Calculated properties

Compound, Symmetry, Theory, Result
Ta6Si5, Ibam, DFT (r2SCAN), ω_p 2.66 eV; RMS Fermi velocity 3.09 ×10⁵ m/s; ρ_0λ product 23.5 ×10⁻¹⁶ Ω m²; lowest plasma frequency ω_p 2.16 eV; largest principal value of ω_p 3.13 eV; product of bulk resistivity and mean free path (ρ_0λ) along the optimal axis 18.1 ×10⁻¹⁶ Ω m²
Sc4Ti2C3S3, C2/c, DFT (r2SCAN), ω_p 3.16 eV; RMS Fermi velocity 4.08 ×10⁵ m/s; ρ_0λ product 20.8 ×10⁻¹⁶ Ω m²; lowest plasma frequency ω_p 0.61 eV; largest principal value of ω_p 3.91 eV; product of bulk resistivity and mean free path (ρ_0λ) along the optimal axis 13.7 ×10⁻¹⁶ Ω m²
Zr2SiAsSe2, P-4m2, r²SCAN+rVV10, ω_p 4.02 eV; RMS Fermi velocity 5.90 ×10⁵ m/s; ρ_0λ product 21.0 ×10⁻¹⁶ Ω m²; lowest plasma frequency ω_p 1.66 eV; largest principal value of ω_p 4.78 eV; product of bulk resistivity and mean free path (ρ_0λ) along the optimal axis 15.7 ×10⁻¹⁶ Ω m²
Y3S2, R-3m, DFT (r2SCAN), ω_p 2.84 eV; RMS Fermi velocity 4.80 ×10⁵ m/s; ρ_0λ product 31.3 ×10⁻¹⁶ Ω m²; lowest plasma frequency ω_p 2.82 eV; largest principal value of ω_p 2.90 eV; product of bulk resistivity and mean free path (ρ_0λ) along the optimal axis 29.4 ×10⁻¹⁶ Ω m²
CuMn3Cr8S16, R3m, DFT (r2SCAN), ω_p 0.93 eV; RMS Fermi velocity 1.57 ×10⁵ m/s; ρ_0λ product 93.5 ×10⁻¹⁶ Ω m²; lowest plasma frequency ω_p 0.56 eV; largest principal value of ω_p 1.06 eV; product of bulk resistivity and mean free path (ρ_0λ) along the optimal axis 72.3 ×10⁻¹⁶ Ω m²
YPt2GaAl, I-4m2, DFT (r2SCAN), ω_p 6.17 eV; RMS Fermi velocity 7.33 ×10⁵ m/s; ρ_0λ product 9.84 ×10⁻¹⁶ Ω m²; lowest plasma frequency ω_p 5.14 eV; largest principal value of ω_p 6.62 eV; product of bulk resistivity and mean free path (ρ_0λ) along the optimal axis 8.29 ×10⁻¹⁶ Ω m²
MgIr6P4, P-6m2, DFT (r2SCAN), ω_p 2.79 eV; RMS Fermi velocity 3.04 ×10⁵ m/s; ρ_0λ product 20.8 ×10⁻¹⁶ Ω m²; lowest plasma frequency ω_p 2.57 eV; largest principal value of ω_p 3.18 eV; product of bulk resistivity and mean free path (ρ_0λ) along the optimal axis 16.8 ×10⁻¹⁶ Ω m²
HfTaCo, Fmmm, DFT (r2SCAN), ω_p 2.63 eV; RMS Fermi velocity 2.28 ×10⁵ m/s; ρ_0λ product 18.5 ×10⁻¹⁶ Ω m²; lowest plasma frequency ω_p 2.29 eV; largest principal value of ω_p 2.98 eV; product of bulk resistivity and mean free path (ρ_0λ) along the optimal axis 15.0 ×10⁻¹⁶ Ω m²
Y3Pt8In, R3m, DFT (r2SCAN), ω_p 3.05 eV; RMS Fermi velocity 3.00 ×10⁵ m/s; ρ_0λ product 17.3 ×10⁻¹⁶ Ω m²; lowest plasma frequency ω_p 2.91 eV; largest principal value of ω_p 3.12 eV; product of bulk resistivity and mean free path (ρ_0λ) along the optimal axis 16.2 ×10⁻¹⁶ Ω m²
Y5NiZn4, P4/mmm, DFT (r2SCAN), ω_p 3.67 eV; RMS Fermi velocity 3.78 ×10⁵ m/s; ρ_0λ product 15.0 ×10⁻¹⁶ Ω m²; lowest plasma frequency ω_p 3.10 eV; largest principal value of ω_p 3.93 eV; product of bulk resistivity and mean free path (ρ_0λ) along the optimal axis 13.4 ×10⁻¹⁶ Ω m²
Mo3Te2S4, P3m1, r²SCAN+rVV10, ω_p 0.58 eV; RMS Fermi velocity 1.75 ×10⁵ m/s; ρ_0λ product 281 ×10⁻¹⁶ Ω m²; lowest plasma frequency ω_p 0.00 eV; largest principal value of ω_p 0.71 eV; product of bulk resistivity and mean free path (ρ_0λ) along the optimal axis 187 ×10⁻¹⁶ Ω m²
BaInBi4, F-43m, r²SCAN+rVV10, ω_p 5.30 eV; RMS Fermi velocity 9.28 ×10⁵ m/s; ρ_0λ product 16.7 ×10⁻¹⁶ Ω m²
Y4SiSe3, Pm-3m, DFT (r2SCAN), ω_p 4.34 eV; RMS Fermi velocity 7.48 ×10⁵ m/s; ρ_0λ product 19.9 ×10⁻¹⁶ Ω m²
Ru3Sn7, Im-3m, DFT (r2SCAN), ω_p 2.80 eV; RMS Fermi velocity 3.78 ×10⁵ m/s; ρ_0λ product 26.1 ×10⁻¹⁶ Ω m²
Sc5Mg4Al, P4/mmm, DFT (r2SCAN), ω_p 3.18 eV; RMS Fermi velocity 3.30 ×10⁵ m/s; ρ_0λ product 18.0 ×10⁻¹⁶ Ω m²; lowest plasma frequency ω_p 2.91 eV; largest principal value of ω_p 3.31 eV; product of bulk resistivity and mean free path (ρ_0λ) along the optimal axis 16.0 ×10⁻¹⁶ Ω m²
LaMgSb2, P4/nmm, r²SCAN+rVV10, ω_p 3.60 eV; RMS Fermi velocity 6.24 ×10⁵ m/s; ρ_0λ product 26.1 ×10⁻¹⁶ Ω m²; lowest plasma frequency ω_p 2.33 eV; largest principal value of ω_p 4.10 eV; product of bulk resistivity and mean free path (ρ_0λ) along the optimal axis 21.8 ×10⁻¹⁶ Ω m²
Pt9Ag3B5, P-62m, DFT (r2SCAN), ω_p 3.66 eV; RMS Fermi velocity 5.68 ×10⁵ m/s; ρ_0λ product 22.0 ×10⁻¹⁶ Ω m²; lowest plasma frequency ω_p 2.38 eV; largest principal value of ω_p 5.37 eV; product of bulk resistivity and mean free path (ρ_0λ) along the optimal axis 10.2 ×10⁻¹⁶ Ω m²
Ti4MoTe4, I4/m, DFT (r2SCAN), ω_p 0.80 eV; RMS Fermi velocity 1.65 ×10⁵ m/s; ρ_0λ product 133 ×10⁻¹⁶ Ω m²; lowest plasma frequency ω_p 0.73 eV; largest principal value of ω_p 0.84 eV; product of bulk resistivity and mean free path (ρ_0λ) along the optimal axis 127 ×10⁻¹⁶ Ω m²
Sr2AuIn2, C2/m, DFT (r2SCAN), ω_p 2.71 eV; RMS Fermi velocity 3.76 ×10⁵ m/s; ρ_0λ product 28.4 ×10⁻¹⁶ Ω m²; lowest plasma frequency ω_p 1.72 eV; largest principal value of ω_p 3.68 eV; product of bulk resistivity and mean free path (ρ_0λ) along the optimal axis 17.1 ×10⁻¹⁶ Ω m²
Y4N3, I4/mmm, DFT (r2SCAN), ω_p 3.28 eV; RMS Fermi velocity 4.93 ×10⁵ m/s; ρ_0λ product 23.3 ×10⁻¹⁶ Ω m²; lowest plasma frequency ω_p 3.14 eV; largest principal value of ω_p 3.35 eV; product of bulk resistivity and mean free path (ρ_0λ) along the optimal axis 21.8 ×10⁻¹⁶ Ω m²
Y3ZrIr8, R3m, DFT (r2SCAN), ω_p 3.01 eV; RMS Fermi velocity 3.69 ×10⁵ m/s; ρ_0λ product 20.7 ×10⁻¹⁶ Ω m²; lowest plasma frequency ω_p 2.95 eV; largest principal value of ω_p 3.04 eV; product of bulk resistivity and mean free path (ρ_0λ) along the optimal axis 20.3 ×10⁻¹⁶ Ω m²
Hf5FeCo4, P4/mmm, DFT (r2SCAN), ω_p 4.17 eV; RMS Fermi velocity 5.04 ×10⁵ m/s; ρ_0λ product 14.8 ×10⁻¹⁶ Ω m²; lowest plasma frequency ω_p 3.97 eV; largest principal value of ω_p 4.27 eV; product of bulk resistivity and mean free path (ρ_0λ) along the optimal axis 14.0 ×10⁻¹⁶ Ω m²
Ca2Ni2RhGe2, Pmma, DFT (r2SCAN), ω_p 2.39 eV; RMS Fermi velocity 2.89 ×10⁵ m/s; ρ_0λ product 26.1 ×10⁻¹⁶ Ω m²; lowest plasma frequency ω_p 1.32 eV; largest principal value of ω_p 3.27 eV; product of bulk resistivity and mean free path (ρ_0λ) along the optimal axis 14.9 ×10⁻¹⁶ Ω m²
Sc6In3Ga, P21/m, DFT (r2SCAN), ω_p 1.65 eV; RMS Fermi velocity 1.86 ×10⁵ m/s; ρ_0λ product 36.9 ×10⁻¹⁶ Ω m²; lowest plasma frequency ω_p 1.50 eV; largest principal value of ω_p 1.84 eV; product of bulk resistivity and mean free path (ρ_0λ) along the optimal axis 30.1 ×10⁻¹⁶ Ω m²
Er3Fe4Ge4, Immm, DFT (r2SCAN), ω_p 1.66 eV; RMS Fermi velocity 1.81 ×10⁵ m/s; ρ_0λ product 35.2 ×10⁻¹⁶ Ω m²; lowest plasma frequency ω_p 1.34 eV; largest principal value of ω_p 1.96 eV; product of bulk resistivity and mean free path (ρ_0λ) along the optimal axis 27.3 ×10⁻¹⁶ Ω m²
Li2CuP, P63/mmc, DFT (r2SCAN), ω_p 2.48 eV; RMS Fermi velocity 5.97 ×10⁵ m/s; ρ_0λ product 49.3 ×10⁻¹⁶ Ω m²; lowest plasma frequency ω_p 1.77 eV; largest principal value of ω_p 2.77 eV; product of bulk resistivity and mean free path (ρ_0λ) along the optimal axis 37.9 ×10⁻¹⁶ Ω m²
Sc3Fe2Co7, R-3m, DFT (r2SCAN), ω_p 3.21 eV; RMS Fermi velocity 3.02 ×10⁵ m/s; ρ_0λ product 17.3 ×10⁻¹⁶ Ω m²; lowest plasma frequency ω_p 3.14 eV; largest principal value of ω_p 3.24 eV; product of bulk resistivity and mean free path (ρ_0λ) along the optimal axis 17.2 ×10⁻¹⁶ Ω m²
Sr6MgZn2, Immm, DFT (r2SCAN), ω_p 1.86 eV; RMS Fermi velocity 2.60 ×10⁵ m/s; ρ_0λ product 40.5 ×10⁻¹⁶ Ω m²; lowest plasma frequency ω_p 1.60 eV; largest principal value of ω_p 2.11 eV; product of bulk resistivity and mean free path (ρ_0λ) along the optimal axis 32.9 ×10⁻¹⁶ Ω m²
SrIr3Si2, Imma, DFT (r2SCAN), ω_p 4.31 eV; RMS Fermi velocity 6.44 ×10⁵ m/s; ρ_0λ product 18.7 ×10⁻¹⁶ Ω m²; lowest plasma frequency ω_p 2.36 eV; largest principal value of ω_p 6.60 eV; product of bulk resistivity and mean free path (ρ_0λ) along the optimal axis 8.80 ×10⁻¹⁶ Ω m²
Ca4PdSn8, Pmm2, DFT (r2SCAN), ω_p 4.30 eV; RMS Fermi velocity 6.26 ×10⁵ m/s; ρ_0λ product 18.0 ×10⁻¹⁶ Ω m²; lowest plasma frequency ω_p 2.96 eV; largest principal value of ω_p 5.14 eV; product of bulk resistivity and mean free path (ρ_0λ) along the optimal axis 12.7 ×10⁻¹⁶ Ω m²
Y5In2Si2, Cmce, DFT (r2SCAN), ω_p 2.37 eV; RMS Fermi velocity 2.66 ×10⁵ m/s; ρ_0λ product 25.7 ×10⁻¹⁶ Ω m²; lowest plasma frequency ω_p 1.58 eV; largest principal value of ω_p 2.86 eV; product of bulk resistivity and mean free path (ρ_0λ) along the optimal axis 19.6 ×10⁻¹⁶ Ω m²
ErPt2Si2, I4/mmm, DFT (r2SCAN), ω_p 5.24 eV; RMS Fermi velocity 5.86 ×10⁵ m/s; ρ_0λ product 11.1 ×10⁻¹⁶ Ω m²; lowest plasma frequency ω_p 4.85 eV; largest principal value of ω_p 5.95 eV; product of bulk resistivity and mean free path (ρ_0λ) along the optimal axis 9.08 ×10⁻¹⁶ Ω m²